We ran WC on CoNiPtCu3 in P3m1 (2 + 2 superlattice) (remark: doubtful: it includes the strain energy of another functional's geometry) and found that its formation energy per atom is 0.1 eV per atom.
We ran LDA on TaVNb2C2N2 in Pm (1 + 1 superlattice) and found that its computed band gap is 0.0 eV.
When In2PSb in P-4m2 is calculated with PET-OMat-S (machine-learned potential), the formation energy per atom is -0.1 eV per atom.
We ran RPBE on Pd in Fm-3m and found that its orientationally averaged unscreened plasma frequency is 7.027 eV and its ρ_0λ averaged over transport directions is 4.352 10⁻¹⁶ Ω m². When it is measured, the plasma energy is 6.5 eV (crystalline, Drude fit).
When Mn2SbAs in P-3m1 (2 + 2 superlattice) is calculated with MACE-MPA-0 (machine-learned potential), the polycrystalline shear modulus in the Voigt-Reuss-Hill approximation is 45.01 GPa, the Hill Young's modulus E_H is 109.1 GPa, the VRH Poisson's ratio is 0.212, the polycrystalline P-wave velocity is 4.186 km s⁻¹, the speed of sound (shear waves, polycrystal) is 2.532 km s⁻¹ and the Debye temperature from elastic constants is 317.2 K.
We ran PBEsol on Mg2TeSe in P4/nmm (4 + 4 superlattice) and found that its average volume per atom is 24 Å³ per atom.
We ran PBEsol on Mn2FeCoPt2Ni2 in P4mm (1 + 1 superlattice) and found that its computed band gap is 0.0 eV.
We ran WC on CrMoN2 in P3m1 (2 + 2 superlattice) and found that its computed band gap is 0.0 eV.
We ran PBEsol on CuPt-ordered Ga2PAs in R3m and found that its harmonic average of the effective mass of holes over crystal directions is 0.138 mₑ.
We ran LDA on a free-standing 2D crystal of IrO2 and found that its formation energy per atom is -0.9 eV per atom.
When Ge2SnSiO8 in P1 (1 + 1 superlattice) is calculated with r2SCAN, the average electron effective mass is 0.52 mₑ.
We ran HSE06@PBE on PdAs2 in C2/c (remark: doubtful: the k-points may have missed a band edge, or a crossing of bands) and found that its computed band gap is 0.6 eV.